DFT-r2SCAN run on amorphous InGaZnO_x (In/Ga/Zn molar ratio 10/1/1), O atom (bonded to 5 In; to 4 In without the defect; 3.86 Å from the defect) at interstitial H (charge +1; as a hydroxyl; nearest metals Ga at 2.4 Å, In at 2.6 Å, In at 2.9 Å, In at 3.1 Å and In at 3.3 Å) (remark: not checked against measurements; a learned potential made the glass; includes a lasting rearrangement of the glass; without the cell's charged background, about 0.2 eV higher per unit of positive charge; with the core hole its sign may differ) finished: initial-state chemical shift of the O 1s binding energy from its mean in the defect-free film = -0.10 eV, initial-state O 1s core-level binding energy shift relative to the same atom in the defect-free structure = 0.30 eV
B3LYP-D4/C-PCM run on second transition state in the aqueous oxidation of the Ge-Ge bond of GeH(OH)2-GeH3 (a cluster model of germanium) by HO2⁻, 3 further explicit waters, etchant at 1 mol/L, multistep oxidation; at this point: Ge-O forms, Ge-Ge breaks, O-O breaks and H transfer finished: length of the Ge–Ge bond to the leaving group = 2.594 Å, abs(ν_imag) = 491 cm^-1